Compound	Symmetry	System	Functional	Remark	Result
HfTi5N4O6	Cm	Zr substituting for Ti (site 2 of 5), 1 in 15	GW (G0W0@r2SCAN)	-	calculated widest DOS gap near the Fermi level E_F 3.021 eV; calculated highest occupied to lowest unoccupied eigenvalue gap 3.021 eV
tetragonal ScNi2Au	P4/mmm, no. 123	neutral gold on the nickel site (Au_Ni), 32-atom cell	HISS	-	density of states N(E) averaged over approximately E_F ± 0.4 eV 0.282 states/eV per atom
Y3Sc3In2N8	Pm	Pb substituting for In (site 1 of 2), 1 in 4	DFT (r2SCAN)	-	substitutional energy 2.35 eV
NbRhAu	I4mm	-	hybrid DFT (HSE06)	doubtful: it includes the strain energy of another functional's geometry	heat of formation -0.41 eV per atom
tetragonal Pd5CdP	P4/mmm, no. 123	selenium replacing phosphorus (Se_P), 1 in 4	hybrid DFT (HSE06)	-	density of states N(E) averaged over approximately E_F ± 0.4 eV 0.219 states/eV per atom
tetragonal ordered CdS0.25Te0.75	P-4m2, no. 115	neutral sulfur on the tellurium site (S_Te) (site 1 of 2), 32-atom cell	hybrid DFT (HSE06)	-	calculated widest DOS gap near the Fermi level E_F 1.346 eV; calculated highest occupied to lowest unoccupied eigenvalue gap 1.346 eV
CoPt2Cu2	R3m	(11-20) surface, 8.0 Å film	DFT (r2SCAN)	-	magnetic moment per atom 0.49 μB/atom
trigonal ordered GaP0.625As0.375	P3m1, no. 156	aluminum replacing gallium (Al_Ga) (site 2 of 8), 1 in 24	DFT (LDA)	doubtful: it includes the strain energy of another functional's geometry	substitutional energy -0.42 eV
tetragonal ordered Sr0.75Ca0.25Zn	P4/mmm, no. 123	-	r2SCAN+SOC	-	density of states N(E) averaged over approximately E_F ± 0.4 eV 0.680 states/eV per atom
orthorhombic ordered AgCl0.5Br0.5	Fmm2, no. 42	(010) surface, 5.9 Å film	PBEsol+D3(BJ)	-	ionization energy 5.97 eV
orthorhombic RbNaCdTeSe	Ama2, no. 40	-	DFT (LDA)	doubtful: it includes the strain energy of another functional's geometry	ΔE_mix vs. P2/m RbNaCdTe2 and P2/m RbNaCdSe2 3.840 meV per atom
orthorhombic InGa4N4Sb	Imm2, no. 44	-	WC	-	density of states N(E) averaged over approximately E_F ± 0.4 eV 0.099 states/eV per atom
tetragonal La2GeMoO8	I-4, no. 82	neutral lanthanum-site vacancy (V_La) (site 2 of 2), 24-atom cell	DFT-PBEsol	-	total magnetic moment per cell 3 Bohr magnetons; highest spin moment of any atom 0.525 Bohr magnetons
ZnAl2O4 spinel	Fd-3m	Au substituting for Al, 1 in 16	RS-DDH	-	calculated widest DOS gap near the Fermi level E_F 3.810 eV; calculated highest occupied to lowest unoccupied eigenvalue gap 3.810 eV; total magnetic moment per cell 2 Bohr magnetons; highest spin moment of any atom 0.967 Bohr magnetons
tetragonal SrLa4	I4/mmm, no. 139	tantalum replacing strontium (Ta_Sr), 1 in 5	DFT (r2SCAN)	-	substitutional energy 2.49 eV
ZnSnPSb	Cc	-	DFT-PBEsol	-	Voigt–Reuss–Hill shear modulus 31.22 GPa; Young's modulus (Voigt–Reuss–Hill average) 79.41 GPa; Poisson's ratio (Voigt–Reuss–Hill average) 0.272; longitudinal sound velocity v_l (polycrystalline) 4.327 km/s; S-wave velocity of the polycrystalline material 2.422 km/s; Θ_D (elastic) 270.0 K